{"compound": "monoclinic CaTi₂S₄", "space_group": "C2/m", "method": "PBEsol", "density of states within about 0.2 eV of the Fermi energy [states/eV per atom]": 0.588, "ΔE relative to P2/m [meV/atom]": 13.83}
{"compound": "orthorhombic Ba₄AlSn₃", "space_group": "Pmm2", "system": "+3.6% biaxial strain in the (001) plane, other dimensions held", "method": "RPBE", "density of states within about 0.2 eV of the Fermi energy [states/eV per atom]": 0.430, "strain energy [meV/atom]": 20.71, "avg. in-plane stress (+ = tension) [GPa]": 2.081}
{"compound": "tetragonal ordered InP₀.₂₅As₀.₇₅", "space_group": "I4̄2m", "method": "PBE", "min. optical phonon freq. at Γ (imag. as negative) [1/cm]": 53.05}
{"compound": "orthorhombic HfSi", "space_group": "Cmmm", "method": "AM05", "density of states within about 0.2 eV of the Fermi energy [states/eV per atom]": 0.408}